According to DFT-HSE06, substitutional N at the O site in amorphous InGaZnO₄ (at an O site originally bonded to Ga at 1.88 Å, Zn at 2.06 Å, Ga at 2.15 Å, In at 2.18 Å) (remark: a learned potential made the glass; not checked against measurements, and a related check on crystals missed; a single hole may be bound too weakly; one site in one model; may include the glass's own relaxation; includes a lasting rearrangement of the glass) has an effective correlation energy U of 0.01 eV.